Simulation summary

- Al2Na2Sb3 (space group P2_1/c): r2SCAN+rVV10 energy of formation -0.39 eV per atom
- AlVPt2 (space group P4/mmm): r²SCAN energy of formation -0.86 eV per atom
- PaIBr6 (space group C2/m): r2SCAN+rVV10 energy of formation -1.15 eV per atom
- TaUB4 (space group P6/mmm): r²SCAN energy of formation -0.78 eV per atom
- AlZnAuSc (space group F-43m): r²SCAN energy of formation -0.57 eV per atom
- Ca3MgAu4 (space group P4/mmm): r²SCAN energy of formation -0.76 eV per atom
- NiYCaSe3 (space group C2/m): r²SCAN energy of formation -1.66 eV per atom
- RhWP2 (space group P6_3/mmc): r²SCAN energy of formation -0.55 eV per atom
- SnLa8Sb3Te4 (space group R-3m): r2SCAN+rVV10 energy of formation -1.66 eV per atom
- Ti11Co4Al9 (space group Cmmm): r²SCAN energy of formation -0.46 eV per atom
- Cu3Pt4Sb (space group I4/mmm): r²SCAN energy of formation -0.23 eV per atom
- Zr4Nb3 (space group P21/m): r²SCAN energy of formation 0.11 eV per atom
- TiCrB4 (space group P6/mmm): r²SCAN energy of formation -0.72 eV per atom
- UK2RbCl6 (space group R3): r2SCAN+U energy of formation -2.25 eV per atom
- YRh4In3 (space group R-3m): r²SCAN energy of formation -0.67 eV per atom
- Sn2ZnSr3 (space group Pnma): r²SCAN energy of formation -0.65 eV per atom
- Sc5Si2Sb2 (space group Cmce): r²SCAN energy of formation -0.98 eV per atom
- Zr4PtGa3 (space group Pmm2): r²SCAN energy of formation -0.80 eV per atom
- Mo2SrSi2C (space group P4/mmm): r²SCAN energy of formation -0.31 eV per atom
- Ga3Ir2Li3 (space group R3m): r²SCAN energy of formation -0.53 eV per atom
- ordered Rb0.4Li0.6Cl (space group Immm): r²SCAN energy of formation -2.10 eV per atom
- C10H12N2O2 (space group P-1): r2SCAN+rVV10 energy of formation -0.17 eV per atom
- UCdNa2Te4 (space group P2/m): r2SCAN+rVV10 energy of formation -0.92 eV per atom
- Ga2Cu3Ca2 (space group C2/m): r²SCAN energy of formation -0.28 eV per atom